{"compound": "H-decorated V_O near the interface of amorphous Al₂O₃ on SnO(001)", "system": "2.7 Å into the SnO from interface 1", "method": "r2SCAN+rVV10", "remark": "one site in one model; includes a wider rearrangement of the stack; the passivant doesn't stay bonded at the defect; an unsure charge correction; its depth differs with its charge; not checked against measurements", "hydrogen binding energy relative to the interstitial 5.3 Å inside SnO, with the Fermi level at the valence band maximum of SnO (positive if bound) [eV]": 1.58, "ΔEb (positive if bound) with respect to H_i 5.3 Å deep in the SnO, EF at midgap(SnO) [eV]": 1.58, "binding energy of H (positive for bound) referenced to the H interstitial 5.3 Å deep in SnO, EF at the conduction-band minimum of SnO [eV]": 1.58}